{"compound": "amorphous MoO3 with an OH density of 4.1 nm⁻², as a model of native Mo oxide", "system": "reaction MoF6 → MoF5* + F* (with one of the surface's OH pulled off it and onto the Mo, so that the unit has no bond to the surface), surface cell area 1.46 nm², p = 10 Pa", "method": "transition-state theory on HSE06-D3(BJ)//r²SCAN+rVV10", "remark": "r2SCAN+rVV10 missed its lab check on sticking probabilities; from a constrained structure, not a true saddle; one patch of a glass that a learned potential made; with estimated vibrations", "Arrhenius activation energy E_a with the adsorbed state as initial state, T = 250 °C [eV]": 0.31, "log10(k/s⁻¹) from the adsorbed state at 250 °C": 11.0, "log10 of the site-normalised forward rate (s⁻¹) at 250 °C, reverse step neglected": -2.9}
{"compound": "gas-phase dissociation SnMe(OH) → SnMe + OH", "method": "B2GP-PLYP-D3(BJ)//ωB97X-D3(BJ)", "remark": "not checked against measurements", "ΔE_diss(0 K) [eV]": 3.93}
{"compound": "amorphous InGaZnO4 cooled from the melt at 270 K/ps", "system": "interstitial H (charge 0; as H on metal; nearest metals Zn at 1.7 Å, Ga at 2.4 Å, Zn at 2.5 Å, Ga at 2.8 Å and In at 3.0 Å)", "method": "LAK on r²SCAN geometries", "remark": "not checked against measurements; a learned potential made the glass; the structure isn't a minimum in HSE06; this form is never the stable one in HSE06", "standard deviation of the full EPR spectrum due to In, Ga and H hyperfine splittings [mT]": 18.2, "second-moment width √M_2 of the full In, Ga and H ESR hyperfine envelope omitting the nucleus with the largest share of M_2 [mT]": 9.0, "spin delocalization (participation ratio, fraction of the ~170-atom cell)": 0.035}
{"compound": "In0.5Ga0.5P(001) 2×2 surface under H coverage", "system": "reaction Zn(CH3)2(g) + H* → ZnCH3* + CH4(g) (exchange with a surface group; the molecule's C atom bonds to the surface group's H atom, and the rest of the molecule stays on the surface) at a surface P atom, 1 H/dimer, cell area 1.28 nm²", "method": "transition-state theory on RPBE//r²SCAN+rVV10", "remark": "not checked against measurements; one random arrangement of the alloy", "log10 of the number of barrier crossings per second per free site from the gas at 1 Torr, 400 °C": -7.3, "log10 of the number of barrier crossings per second per free site from the gas at 1 Torr, 550 °C": -5.5, "log10 of the number of barrier crossings per second per free site from the gas at 1 Torr, 700 °C": -4.3}
{"compound": "gaseous V(O)H3", "system": "name: trihydridooxovanadium", "method": "B2GP-PLYP-D3(BJ)//ωB97X-D3(BJ)", "remark": "not checked against measurements", "VEA [eV]": 1.36, "adiabatic electron affinity E_ea [eV]": 1.95, "vertical electron detachment energy of the anion [eV]": 2.20}
{"compound": "clean Ru(0001)", "system": "C atom (in C13H17HfO; bonded to 3 H and C; C-C 1.49 Å) of reacted Hf(MeCp)2Me(OMe) (split into C13H17HfO (on Ru) and CH3 (on Ru)), adsorbate coverage of 0.63 per nm²", "method": "r²SCAN ΔSCF on r²SCAN+rVV10 geometries", "remark": "its lab check passed, but had no case like this; other products may be lower", "E_B(C 1s) (E_F = 0, calibrated to one experimental line) [eV]": 284.95}
{"compound": "gas-phase electron-impact dissociative ionization FeOBr2 + e⁻ → O⁺ + FeBr2 + 2e⁻", "method": "PBE0-D3(BJ)//ωB97X-D3(BJ)", "remark": "not checked against measurements; the double hybrid and the other functionals disagree", "thermodynamic threshold energy at 0 K [eV]": 16.03}
{"compound": "freestanding ZrO2 membrane with (100) faces and 8 cation layers, derived from the polar oIII polymorph (Pca2_1)", "system": "polar axis [001], H2O-covered surfaces (2 H2O/26 Å² each)", "method": "r²SCAN+rVV10", "remark": "not checked against measurements", "average bond length d_avg in cation layer 1 from the surface (mean of both sides of the slab) [Å]": 2.141, "average bond length d_avg in cation layer 2 from the surface (mean of both sides of the slab) [Å]": 2.144, "average bond length d_avg in cation layer 3 from the surface (mean of both sides of the slab) [Å]": 2.146, "average bond length d_avg in cation layer 4 from the surface (mean of both sides of the slab) [Å]": 2.147}
{"compound": "4H-SiC", "space_group": "P6_3mc", "system": "La_Si, Wyckoff 2a site, 4-fold coordinated by C, mean neighbour distance 1.88 Å", "method": "DD-RSH-CAM", "remark": "this method missed its lab check on levels", "zero-phonon line (ZPL) for electron capture at q = 0 [eV]": 2.11, "relaxation energy for electron capture in charge state 0 [eV]": 0.46, "avg. phonon energy (e⁻ capture at q = 0) [meV]": 69, "lower bound on the HR factor for electron capture at charge 0": 6.7, "classical electron capture barrier ΔE_b (initial charge 0) [eV]": 1.46, "E_em (radiative e⁻ capture, initial charge 0) [eV]": 1.65}
{"compound": "solid Ga(C4H10NO)(Me)2 (C4H10NO has SMILES CNCCC[O-])", "system": "molecular P21 phase with a 2-formula-unit primitive cell", "method": "rev-vdW-DF2", "remark": "this method missed its lab check on differences between like compounds; melting and decomposition are ignored; this method overstates metal-organics' vapor pressures, on average over tenfold; this functional's sublimation energies depend on the pseudopotentials", "log10 vapour pressure (Pa) at 25 °C": -3.5, "log10 vapour pressure (Pa) at 100 °C": 0.5, "log10 vapour pressure (Pa) at 150 °C": 2.3, "log10 vapour pressure (Pa) at 200 °C": 3.8, "T_sub(P_vap = 1 Torr) [K]": 417}
{"compound": "β-Si3N4", "space_group": "P6_3/m", "system": "C_N, charge 0, spin 1/2, on the N site with 3 Si at a mean 1.73 Å, about C3h symmetry, nucleus: Si with 3 N at 1.73 to 1.74 Å and 1 C at 1.81 Å, 1.81 Å from the atom with the most spin, mean of 3 alike", "method": "DFT-HSE06", "remark": "the isotropic part lacks core polarization", "smallest-magnitude principal value of the ²⁹Si hyperfine tensor [MHz]": 34.7, "intermediate-magnitude principal value of the ²⁹Si hyperfine tensor [MHz]": 37.9, "largest-magnitude principal value of the ²⁹Si hyperfine tensor [MHz]": 39.4}
{"compound": "regular Hf-O bond near the interface of amorphous HfO2 on monolayer WS2", "system": "2.2 Å into the amorphous HfO2 from interface 1, total charge 0, reaction: Hf-O + H2 → Hf-H + H-O", "method": "HSE06+D3(BJ) + transition-state theory with a kT/h prefactor", "remark": "one path at one site in one model; not checked against measurements", "log10 k_f (k_f in s⁻¹, ZPE-corrected) at 125 °C": 5.4, "log10 k_f (k_f in s⁻¹, ZPE-corrected) at 400 °C": 8.7}
{"compound": "diamond-cubic Ge", "space_group": "Fd-3m", "system": "Ag on Ge's site", "method": "DD-RSH-CAM", "remark": "an unsure finite-size correction; this method missed its lab check on levels", "zero-phonon line (ZPL) for electron capture at q = 0 [eV]": 0.38}
{"compound": "reaction MoO2Br2(g) + 5 SiH2I2(g) → MoSi2(s) + SiBr2(g) + 2 SiO(g) + 5 H2(g) + 5 I2(g)", "method": "ωB97M-V with measured sublimation enthalpies and rev-vdW-DF2's formation energy of the solid", "remark": "this method missed its lab check", "change in enthalpy on reaction, ΔH, at 298 K [eV]": 6.94}
{"compound": "Y2O3(111) (bixbyite, hydroxylated, bridging OH: 3.1 nm⁻²)", "system": "surface O atom (bonded to 3 Y, and to Hf of the adsorbate; 0.5 Å below the adsorbate-free surface's top heavy atom) beside the adsorbed product of the step O-H* + HfCl4 → O-HfCl3* + HCl, adsorbate coverage of 0.52 per nm²", "method": "PBEsol ΔSCF on r²SCAN+rVV10 geometries", "remark": "its lab check passed, but had no case like this; the product may have lower forms", "O 1s binding energy (referenced to the vacuum level of the adsorbate-free surface, calibrated to one measured line) [eV]": 534.25, "XPS chemical shift of O 1s from the substrate component [eV]": 1.10}
{"compound": "clean W(110)", "system": "reaction Hf(OtBu)4 → C16H35HfO4* + H* (by C-H scission; Hf(OtBu)4 = tetrakis(tert-butoxo)hafnium) at a full inhibitor layer of 3-hexyne (bound by hexyne → C6H9* + ½ H2; 3.4 per nm²), surface cell area 1.48 nm², p = 10 Pa", "method": "transition-state theory on rev-vdW-DF2//r²SCAN+rVV10", "remark": "not checked against measurements; assumes that the H is carried off; with estimated vibrations", "log10 of the site-normalised net rate (s⁻¹) at 150 °C, parallel reactions not considered": -31.1, "log10 of the site-normalised net rate (s⁻¹) at 250 °C, parallel reactions not considered": -26.6, "log10 of the site-normalised net rate (s⁻¹) at 350 °C, parallel reactions not considered": -23.5}